Compound	Space group	Case	Functional	Largest spin moment on one atom [μB]
RbFeO6I	P312	under 5 GPa pressure	SCAN	1.651